Relaxed structures from a DFT study of V on Si's site at the perfect screw dislocation in Si (Fd-3m)

They can include metastable forms and reference structures, such as a clean host or a free molecule. Learned potentials proposed many of the starting structures, and made any amorphous part.

The defect in the dipole's cell (Si575V, net moment 1 μB), relaxed in r2SCAN:
576
Lattice="20.3435 -18.8596 1.9249 19.8426 18.8596 -1.9245 0 0 15.3992" pbc="T T T"
Si 28.897 9.829 -0.967
Si 26.66 9.097 -0.752
Si 13.284 8.966 -0.683
Si 24.449 5.949 -0.568
Si 13.283 6.61 -0.621
Si 15.504 9.773 -0.55
Si 24.412 13.014 -0.581
Si 17.772 5.877 -0.461
Si 19.991 6.683 -0.456
Si 19.977 9.04 -0.497
Si 22.199 9.844 -0.544
Si 15.5 12.132 -0.516
Si 22.19 12.203 -0.489
Si 17.719 12.934 -0.445
Si 17.806 3.522 -0.319
Si 17.693 15.29 -0.313
Si 19.906 16.104 -0.294
Si 15.751 0.367 -0.02
Si 22.437 0.419 0.034
Si 39.045 0.384 0.009
Si 19.839 18.456 -0.047
Si 13.584 -0.448 0.054
Si 5.592 0.44 0.08
Si 28.709 0.601 0.232
Si 24.63 -3.497 0.439
Si 13.513 -2.806 0.363
Si 5.485 2.784 0.359
Si 34.518 3.477 0.38
Si 32.297 2.661 0.5
Si 11.326 -3.694 0.644
Si 7.719 3.505 0.611
Si 11.313 -6.012 0.716
Si 26.812 -2.61 0.695
Si 7.711 5.879 0.71
Si 30.037 6.706 0.827
Si 29.142 -9.04 0.929
Si 29.139 -6.675 0.856
Si 30.037 9.057 0.91
Si 9.06 -6.674 1.037
Si 9.925 9.012 0.982
Si 27.792 6.067 1.138
Si 9.927 6.648 1.057
Si 31.35 -5.897 1.197
Si 27.756 3.768 1.194
Si 12.16 9.761 1.198
Si 25.549 9.856 1.227
Si 31.334 -3.519 1.294
Si 14.414 5.846 1.35
Si 25.546 12.22 1.294
Si 6.763 -2.662 1.376
Si 12.211 2.679 1.354
Si 25.645 2.74 1.39
Si 16.637 6.646 1.438
Si 23.338 6.698 1.384
Si 16.627 9.003 1.39
Si 23.326 9.059 1.362
Si 18.849 9.806 1.428
Si 14.374 12.915 1.396
Si 4.543 -3.483 1.496
Si 33.565 -2.795 1.537
Si 14.433 3.488 1.495
Si 21.117 5.899 1.472
Si 18.837 12.162 1.473
Si 21.055 12.968 1.459
Si 10.292 -0.546 1.605
Si 18.937 2.736 1.636
Si 21.151 3.542 1.604
Si 21.024 15.322 1.602
Si 33.432 -0.45 1.816
V 26.153 0.313 1.781
Si 2.189 0.415 1.905
Si 12.414 0.356 1.887
Si 19.025 0.386 1.909
Si 35.668 0.36 1.912
Si 16.81 -0.426 1.958
Si 6.675 -0.338 2.028
Si 23.709 -0.338 1.993
Si 19.149 -16.123 2.177
Si 21.362 -15.309 2.2
Si 21.311 -3.529 2.234
Si 16.846 -2.777 2.193
Si 21.343 -12.954 2.333
Si 19.099 -6.695 2.346
Si 14.632 -3.58 2.293
Si 23.521 -2.693 2.308
Si 35.642 2.704 2.257
Si 4.358 3.571 2.286
Si 16.88 -12.216 2.369
Si 23.563 -12.154 2.412
Si 16.877 -9.857 2.422
Si 23.563 -9.798 2.448
Si 19.1 -9.053 2.385
Si 14.642 -5.933 2.421
Si 21.319 -5.886 2.364
Si 14.656 -13.019 2.455
Si 25.785 -6.643 2.534
Si 10.158 -2.769 2.511
Si 31.139 3.484 2.541
Si 12.426 -9.071 2.616
Si 25.783 -8.996 2.59
Si 12.427 -6.726 2.627
Si 28.025 -5.896 2.73
Si 28.043 -3.536 2.658
Si 28.601 0.584 2.723
Si 8.815 2.867 2.659
Si 31.147 5.853 2.679
Si 8.712 0.561 2.933
Si 28.896 9.835 2.89
Si 7.937 -5.862 3.03
Si 28.88 2.884 3.028
Si 32.502 -6.747 3.117
Si 11.062 5.847 3.05
Si 26.669 6.722 3.129
Si 26.664 9.079 3.131
Si 7.948 -3.493 3.152
Si 30.232 -2.776 3.246
Si 11.065 3.482 3.186
Si 13.286 6.635 3.234
Si 13.277 8.998 3.173
Si 24.466 5.878 3.284
Si 19.974 9.032 3.349
Si 15.504 9.782 3.3
Si 22.196 9.836 3.299
Si 15.493 12.139 3.333
Si 24.408 13.002 3.258
Si 34.701 -3.588 3.45
Si 24.507 3.498 3.358
Si 17.764 5.869 3.384
Si 19.986 6.674 3.386
Si 22.187 12.194 3.356
Si 17.712 12.942 3.406
Si 3.391 -2.716 3.479
Si 15.575 2.7 3.475
Si 22.28 2.742 3.537
Si 17.793 3.512 3.52
Si 17.685 15.298 3.539
Si 36.914 -2.784 3.551
Si 19.897 16.108 3.56
Si 3.236 -0.377 3.82
Si 20.165 -0.406 3.845
Si 36.854 -0.431 3.78
Si 15.624 0.358 3.83
Si 22.381 0.388 3.788
Si 32.384 0.356 3.839
Si 39.065 0.383 3.832
Si 19.819 18.458 3.826
Si 26.565 -0.677 3.879
Si 13.395 -0.455 3.933
Si 5.404 0.435 3.9
Si 22.489 -16.095 4.099
Si 18.02 -15.348 4.134
Si 17.962 -3.567 4.134
Si 20.174 -2.755 4.117
Si 30.221 -0.537 4.101
Si 13.497 -2.799 4.21
Si 5.471 2.793 4.212
Si 34.503 3.483 4.242
Si 18 -12.991 4.273
Si 24.685 -12.936 4.34
Si 20.221 -12.186 4.268
Si 20.216 -9.83 4.312
Si 15.761 -6.723 4.333
Si 22.432 -6.677 4.314
Si 17.979 -5.922 4.263
Si 24.64 -3.537 4.282
Si 13.536 -12.239 4.426
Si 15.759 -9.081 4.363
Si 22.438 -9.032 4.36
Si 24.656 -5.89 4.425
Si 32.275 2.685 4.378
Si 26.91 -12.158 4.515
Si 13.54 -9.885 4.495
Si 26.91 -9.805 4.533
Si 11.264 -3.52 4.458
Si 26.913 -2.87 4.538
Si 7.659 3.681 4.5
Si 11.27 -5.894 4.552
Si 7.671 5.999 4.578
Si 29.148 -6.704 4.725
Si 30.016 6.652 4.672
Si 29.142 -9.06 4.783
Si 9.932 9.016 4.841
Si 30.019 9.017 4.754
Si 9.053 -6.662 4.896
Si 9.925 6.659 4.906
Si 31.396 -6.024 5.031
Si 27.801 5.879 5.008
Si 31.409 -3.703 5.106
Si 27.807 3.499 5.093
Si 12.159 9.775 5.078
Si 25.533 9.876 5.073
Si 25.531 12.23 5.146
Si 6.772 -2.694 5.197
Si 12.22 2.651 5.231
Si 14.413 5.834 5.197
Si 23.333 6.684 5.212
Si 16.627 9.001 5.238
Si 23.322 9.049 5.2
Si 4.549 -3.501 5.334
Si 25.586 2.744 5.325
Si 14.441 3.471 5.346
Si 21.11 5.896 5.314
Si 16.636 6.641 5.286
Si 18.85 9.806 5.274
Si 18.839 12.164 5.318
Si 14.378 12.915 5.257
Si 21.06 12.972 5.304
Si 33.588 -2.81 5.381
Si 21.141 3.539 5.435
Si 21.033 15.329 5.447
Si 8.693 0.53 5.456
Si 18.925 2.733 5.473
Si 6.571 -0.371 5.733
Si 33.6 -0.449 5.662
Si 19.003 0.381 5.713
Si 25.64 0.404 5.716
Si 16.804 -0.432 5.753
Si 23.424 -0.394 5.79
Si 2.186 0.413 5.804
Si 35.781 0.36 5.75
Si 12.31 0.326 5.878
Si 19.156 -16.127 6.021
Si 21.369 -15.319 6.046
Si 16.832 -2.783 6.031
Si 14.621 -3.591 6.137
Si 21.291 -3.541 6.078
Si 23.508 -2.735 6.141
Si 35.662 2.701 6.097
Si 4.354 3.568 6.143
Si 21.347 -12.964 6.182
Si 16.876 -12.216 6.222
Si 19.096 -9.055 6.237
Si 19.091 -6.699 6.199
Si 21.311 -5.896 6.215
Si 14.653 -13.017 6.316
Si 23.568 -12.166 6.263
Si 16.875 -9.858 6.275
Si 23.56 -9.812 6.3
Si 14.635 -5.946 6.261
Si 12.407 -9.087 6.438
Si 25.789 -9.041 6.44
Si 12.411 -6.729 6.429
Si 25.783 -6.685 6.39
Si 8.825 2.752 6.367
Si 31.114 3.487 6.421
Si 28.043 -3.609 6.536
Si 10.167 -2.879 6.505
Si 31.131 5.856 6.541
Si 28.021 -5.95 6.611
Si 30.313 -0.586 6.646
Si 28.891 9.818 6.733
Si 10.275 -0.575 6.783
Si 7.919 -5.859 6.888
Si 11.045 5.845 6.899
Si 26.653 6.725 6.932
Si 26.657 9.075 6.949
Si 32.5 -6.729 7.018
Si 7.918 -3.494 7.03
Si 30.269 -2.893 6.958
Si 28.906 2.759 7.047
Si 11.035 3.476 7.012
Si 13.284 8.966 7.02
Si 24.442 5.914 7.135
Si 13.283 6.61 7.08
Si 22.199 9.838 7.142
Si 24.411 13.013 7.116
Si 24.455 3.554 7.244
Si 17.77 5.875 7.233
Si 19.99 6.679 7.233
Si 19.977 9.037 7.197
Si 15.504 9.773 7.15
Si 15.499 12.132 7.185
Si 22.189 12.2 7.203
Si 34.7 -3.59 7.308
Si 3.409 -2.718 7.321
Si 15.591 2.707 7.332
Si 17.717 12.935 7.254
Si 36.91 -2.782 7.412
Si 22.24 2.76 7.388
Si 17.803 3.52 7.37
Si 17.691 15.291 7.388
Si 19.903 16.106 7.406
Si 32.358 0.318 7.551
Si 19.834 18.458 7.648
Si 13.582 -0.45 7.747
Si 3.364 -0.375 7.677
Si 20.067 -0.408 7.693
Si 26.66 -0.398 7.712
Si 36.841 -0.431 7.667
Si 15.75 0.365 7.667
Si 22.263 0.409 7.653
Si 39.038 0.385 7.7
Si 5.592 0.44 7.781
Si 22.483 -16.094 7.96
Si 18.031 -15.342 7.978
Si 17.944 -3.567 7.98
Si 20.155 -2.758 7.961
Si 28.764 0.54 7.975
Si 18.007 -12.988 8.12
Si 20.226 -12.184 8.114
Si 17.965 -5.923 8.112
Si 24.64 -3.52 8.125
Si 13.51 -2.809 8.061
Si 5.485 2.784 8.06
Si 34.515 3.469 8.079
Si 24.687 -12.937 8.201
Si 20.219 -9.828 8.16
Si 15.75 -9.082 8.214
Si 22.441 -9.028 8.208
Si 15.746 -6.724 8.185
Si 22.434 -6.672 8.163
Si 32.295 2.647 8.196
Si 13.521 -12.228 8.28
Si 13.522 -9.864 8.343
Si 24.658 -5.877 8.266
Si 11.324 -3.699 8.343
Si 26.86 -2.715 8.296
Si 7.72 3.503 8.314
Si 26.904 -12.142 8.416
Si 26.908 -9.794 8.416
Si 11.309 -6.018 8.415
Si 7.713 5.877 8.414
Si 30.014 6.676 8.531
Si 29.149 -9.067 8.65
Si 29.155 -6.713 8.591
Si 30.022 9.035 8.61
Si 9.056 -6.683 8.736
Si 9.927 9.009 8.703
Si 27.762 6.011 8.846
Si 9.928 6.645 8.768
Si 31.36 -5.909 8.902
Si 27.747 3.69 8.912
Si 12.162 9.76 8.905
Si 25.547 9.856 8.921
Si 31.355 -3.531 9.002
Si 25.546 12.22 8.99
Si 6.763 -2.663 9.075
Si 12.215 2.677 9.055
Si 14.417 5.845 9.05
Si 16.64 6.644 9.137
Si 23.325 6.71 9.069
Si 16.629 9.002 9.09
Si 23.32 9.067 9.052
Si 18.85 9.805 9.125
Si 14.376 12.913 9.101
Si 4.542 -3.484 9.195
Si 33.581 -2.802 9.239
Si 25.563 2.795 9.182
Si 14.437 3.486 9.195
Si 21.106 5.906 9.169
Si 18.837 12.162 9.172
Si 21.055 12.968 9.154
Si 10.298 -0.546 9.307
Si 18.919 2.737 9.333
Si 21.13 3.549 9.3
Si 21.023 15.323 9.299
Si 33.45 -0.457 9.502
Si 25.477 0.437 9.497
Si 23.322 -0.388 9.626
Si 2.185 0.417 9.602
Si 12.422 0.355 9.588
Si 18.981 0.387 9.61
Si 35.679 0.36 9.604
Si 16.78 -0.43 9.659
Si 6.676 -0.339 9.727
Si 19.149 -16.123 9.875
Si 21.362 -15.308 9.9
Si 21.275 -3.543 9.922
Si 16.837 -2.783 9.893
Si 21.343 -12.953 10.033
Si 19.087 -6.702 10.045
Si 14.624 -3.586 9.993
Si 23.483 -2.728 9.976
Si 35.647 2.705 9.956
Si 4.358 3.573 9.986
Si 16.877 -12.221 10.069
Si 23.563 -12.153 10.113
Si 16.873 -9.862 10.122
Si 23.563 -9.795 10.15
Si 19.095 -9.059 10.085
Si 14.634 -5.941 10.121
Si 21.305 -5.897 10.061
Si 14.653 -13.026 10.155
Si 25.788 -6.636 10.237
Si 10.161 -2.77 10.211
Si 31.151 3.487 10.238
Si 12.414 -9.086 10.316
Si 25.784 -8.991 10.293
Si 12.419 -6.738 10.327
Si 28.036 -3.506 10.334
Si 28.024 -5.873 10.434
Si 8.818 2.865 10.36
Si 31.152 5.853 10.38
Si 28.803 0.57 10.482
Si 8.714 0.559 10.633
Si 28.896 9.838 10.589
Si 7.937 -5.862 10.728
Si 32.504 -6.747 10.827
Si 28.902 2.878 10.752
Si 11.065 5.842 10.755
Si 26.661 6.733 10.827
Si 26.664 9.088 10.826
Si 7.95 -3.494 10.85
Si 30.241 -2.769 10.941
Si 11.068 3.477 10.889
Si 13.289 6.633 10.936
Si 13.28 8.997 10.876
Si 24.437 5.951 10.993
Si 19.974 9.034 11.049
Si 15.507 9.78 11.001
Si 22.193 9.842 10.994
Si 15.495 12.138 11.036
Si 24.408 13.005 10.954
Si 24.446 3.6 11.094
Si 17.765 5.869 11.087
Si 19.984 6.676 11.09
Si 22.186 12.199 11.052
Si 17.714 12.941 11.107
Si 34.701 -3.59 11.16
Si 3.39 -2.715 11.178
Si 15.578 2.699 11.18
Si 22.245 2.774 11.248
Si 17.795 3.512 11.228
Si 17.686 15.298 11.242
Si 36.914 -2.784 11.256
Si 26.766 -0.355 11.316
Si 19.899 16.107 11.261
Si 3.234 -0.376 11.517
Si 36.857 -0.43 11.48
Si 15.63 0.359 11.547
Si 22.277 0.424 11.531
Si 39.067 0.384 11.531
Si 19.819 18.457 11.527
Si 13.4 -0.455 11.641
Si 20.096 -0.4 11.562
Si 5.403 0.436 11.598
Si 32.48 0.358 11.554
Si 22.489 -16.094 11.799
Si 18.023 -15.345 11.833
Si 17.957 -3.567 11.835
Si 20.168 -2.752 11.819
Si 30.358 -0.541 11.836
Si 13.5 -2.799 11.913
Si 5.472 2.794 11.91
Si 34.514 3.492 11.941
Si 18.003 -12.988 11.973
Si 24.686 -12.933 12.04
Si 20.224 -12.18 11.968
Si 20.22 -9.823 12.012
Si 15.758 -6.723 12.034
Si 22.438 -6.659 12.011
Si 17.976 -5.922 11.963
Si 24.632 -3.486 11.964
Si 13.538 -12.238 12.125
Si 15.758 -9.08 12.063
Si 22.443 -9.018 12.059
Si 24.66 -5.85 12.114
Si 26.843 -2.651 12.096
Si 32.292 2.687 12.075
Si 26.911 -12.153 12.215
Si 13.54 -9.884 12.195
Si 26.91 -9.798 12.234
Si 11.266 -3.52 12.159
Si 7.659 3.682 12.198
Si 11.271 -5.894 12.252
Si 7.671 6 12.276
Si 29.133 -6.663 12.436
Si 30.024 6.667 12.369
Si 29.133 -9.032 12.492
Si 9.93 9.022 12.535
Si 30.025 9.029 12.453
Si 9.054 -6.659 12.595
Si 9.925 6.663 12.603
Si 31.391 -6.013 12.737
Si 27.805 5.914 12.703
Si 31.386 -3.692 12.819
Si 27.81 3.545 12.784
Si 12.158 9.778 12.777
Si 25.532 9.887 12.77
Si 25.532 12.238 12.843
Si 6.773 -2.693 12.895
Si 12.223 2.648 12.933
Si 14.415 5.832 12.898
Si 23.319 6.725 12.928
Si 16.63 9 12.939
Si 23.315 9.079 12.905
Si 4.549 -3.499 13.032
Si 25.574 2.841 13.015
Si 21.108 5.907 13.025
Si 16.638 6.641 12.99
Si 18.852 9.806 12.976
Si 18.842 12.164 13.019
Si 14.376 12.916 12.958
Si 21.063 12.971 13.006
Si 33.578 -2.809 13.09
Si 14.443 3.47 13.05
Si 21.036 15.328 13.147
Si 8.693 0.53 13.154
Si 25.623 0.494 13.151
Si 18.928 2.737 13.187
Si 21.14 3.55 13.164
Si 6.571 -0.371 13.431
Si 33.641 -0.45 13.39
Si 16.82 -0.427 13.479
Si 23.443 -0.364 13.462
Si 2.186 0.414 13.503
Si 19.023 0.389 13.466
Si 35.81 0.363 13.466
Si 12.312 0.325 13.583
Si 19.158 -16.125 13.72
Si 21.371 -15.315 13.746
Si 16.842 -2.778 13.739
Si 14.628 -3.586 13.84
Si 21.298 -3.525 13.781
Si 23.513 -2.706 13.836
Si 35.667 2.705 13.799
Si 4.355 3.571 13.841
Si 21.351 -12.958 13.881
Si 16.883 -12.209 13.921
Si 19.101 -9.047 13.937
Si 19.098 -6.69 13.899
Si 21.318 -5.882 13.914
Si 14.661 -13.01 14.015
Si 23.571 -12.155 13.962
Si 16.88 -9.851 13.974
Si 23.565 -9.798 13.998
Si 14.64 -5.941 13.963
Si 12.413 -9.079 14.138
Si 25.793 -9.015 14.135
Si 12.415 -6.722 14.129
Si 25.784 -6.651 14.078
Si 8.825 2.752 14.065
Si 31.125 3.496 14.115
Si 27.956 -3.424 14.202
Si 10.169 -2.878 14.204
Si 31.14 5.867 14.236
Si 27.99 -5.824 14.289
Si 30.331 -0.555 14.368
Si 10.274 -0.574 14.483
Si 7.92 -5.854 14.587
Si 11.045 5.843 14.592
Si 26.66 6.755 14.63
Si 32.497 -6.725 14.719
Si 7.919 -3.49 14.729
Si 30.229 -2.859 14.661
Si 28.906 2.818 14.735
Si 11.034 3.476 14.708
Si 34.695 -3.588 15.011
Si 3.411 -2.719 15.02
Si 26.679 -0.383 15.041
Si 15.594 2.708 15.036
Si 24.472 3.604 14.955
Si 36.907 -2.782 15.114
Si 22.278 2.76 15.099
Si 32.373 0.337 15.26
Si 3.365 -0.376 15.377
Si 20.188 -0.385 15.424
Si 36.85 -0.432 15.383
Si 22.484 -16.093 15.66
Si 18.035 -15.338 15.679
Si 17.968 -3.551 15.684
Si 20.186 -2.739 15.676
Si 18.011 -12.983 15.82
Si 20.23 -12.178 15.813
Si 17.979 -5.91 15.814
Si 24.688 -12.934 15.898
Si 20.224 -9.822 15.86
Si 15.758 -9.073 15.914
Si 22.445 -9.018 15.907
Si 15.757 -6.714 15.885
Si 22.442 -6.66 15.863
Si 13.529 -12.219 15.977
Si 13.529 -9.854 16.042
Si 24.665 -5.858 15.962
Si 26.904 -12.135 16.111
Si 26.907 -9.785 16.108
